Calculated properties

## Ti2NiRuSb2 (I-42d)
HSE06 + spin-orbit coupling results
undoped Seebeck coefficient at 600 K in the density-of-states scattering model: -93 μV/K
undoped Seebeck coefficient at 900 K in the density-of-states scattering model: -146 μV/K

## In4GeS4 (Pa-3)
r2SCAN + spin-orbit coupling results
undoped Seebeck coefficient at 900 K in the density-of-states scattering model: -860 μV/K

## LaInS3 (Pnma)
r2SCAN + spin-orbit coupling results
remark: The undoped crystal's own electrons and holes change the coefficient by 10 μV/K or more up to 10¹⁸ per cm³ at 900 K, and the second set's often at heavier doping and lower temperature too. Those values hang on the gap, and on giving electrons and holes the same relaxation time. r2SCAN usually makes a gap too narrow. HSE06 gives these bands a gap of 1.79 eV
undoped Seebeck coefficient at 900 K in the density-of-states scattering model: -649 μV/K

## Ag2SnSe2S (Cmc21)
HSE06 + spin-orbit coupling results
undoped Seebeck coefficient at 600 K in the density-of-states scattering model: -630 μV/K
undoped Seebeck coefficient at 900 K in the density-of-states scattering model: -404 μV/K

## NaNbN2 (R-3m)
HSE06 + spin-orbit coupling results
undoped Seebeck coefficient at 900 K in the density-of-states scattering model: 381 μV/K

## CoSi3P3 (P21)
r2SCAN + spin-orbit coupling results
remark: The undoped crystal's own electrons and holes change the coefficient by 10 μV/K or more up to 10¹⁸ per cm³ at 900 K, and the second set's often at heavier doping and lower temperature too. Those values hang on the gap, and on giving electrons and holes the same relaxation time. r2SCAN usually makes a gap too narrow. HSE06 gives these bands a gap of 1.87 eV
undoped Seebeck coefficient at 900 K in the density-of-states scattering model: -486 μV/K

## DyMoB4 (Pbam)
r2SCAN + spin-orbit coupling results
remark: The undoped crystal's own electrons and holes change the coefficient by 10 μV/K or more up to 10¹⁸ per cm³ at 300 K, up to 10¹⁹ at 600 K and up to 10²⁰ at 900 K, and the second set's often at heavier doping and lower temperature too. Those values, of which some even have their sign reversed, hang on the gap, and on giving electrons and holes the same relaxation time. r2SCAN usually makes a gap too narrow. In the DFT code and without spin-orbit coupling, HSE06 gives these bands a gap of 0.49 eV
undoped Seebeck coefficient at 300 K in the density-of-states scattering model: 138 μV/K
undoped Seebeck coefficient at 600 K in the density-of-states scattering model: 122 μV/K
undoped Seebeck coefficient at 900 K in the density-of-states scattering model: 96 μV/K

## β-SrSi2 (I41/amd)
r2SCAN + spin-orbit coupling results
remark: The undoped crystal's own electrons and holes change the coefficient by 10 μV/K or more up to 10²¹ per cm³ at 300 K, up to 10²¹ at 600 K and up to 10²¹ at 900 K, and the second set's often at heavier doping and lower temperature too. Those values, of which some even have their sign reversed, hang on the overlap, and on giving electrons and holes the same relaxation time. r2SCAN can close a real gap. HSE06 gives these bands no gap
undoped Seebeck coefficient at 300 K in the density-of-states scattering model: -3 μV/K
undoped Seebeck coefficient at 600 K in the density-of-states scattering model: -7 μV/K
undoped Seebeck coefficient at 900 K in the density-of-states scattering model: -12 μV/K

## Hg2SnSe4 (I-4)
r2SCAN + spin-orbit coupling results
remark: The undoped crystal's own electrons and holes change the coefficient by 10 μV/K or more up to 10¹⁸ per cm³ at 600 K and up to 10¹⁹ at 900 K, and the second set's often at heavier doping and lower temperature too. Those values, of which some even have their sign reversed, hang on the gap, and on giving electrons and holes the same relaxation time. r2SCAN usually makes a gap too narrow. HSE06 gives these bands a gap of 0.91 eV
undoped Seebeck coefficient at 300 K in the density-of-states scattering model: -818 μV/K
undoped Seebeck coefficient at 600 K in the density-of-states scattering model: -405 μV/K
undoped Seebeck coefficient at 900 K in the density-of-states scattering model: -260 μV/K

## cubic antiperovskite potassium auride oxide
HSE06 + spin-orbit coupling results
undoped Seebeck coefficient at 900 K in the density-of-states scattering model: -775 μV/K

## AgInP2Se6 (P-31c)
r2SCAN + spin-orbit coupling results
remark: The undoped crystal's own electrons and holes change the coefficient by 10 μV/K or more up to 10¹⁹ per cm³ at 900 K, and the second set's often at heavier doping and lower temperature too. Those values hang on the gap, and on giving electrons and holes the same relaxation time. r2SCAN usually makes a gap too narrow. HSE06 gives these bands a gap of 1.42 eV
undoped Seebeck coefficient at 600 K in the density-of-states scattering model: -742 μV/K
undoped Seebeck coefficient at 900 K in the density-of-states scattering model: -478 μV/K

## BaAg2GeSe4 (I222)
HSE06 + spin-orbit coupling results
undoped Seebeck coefficient at 600 K in the density-of-states scattering model: 194 μV/K
undoped Seebeck coefficient at 900 K in the density-of-states scattering model: 155 μV/K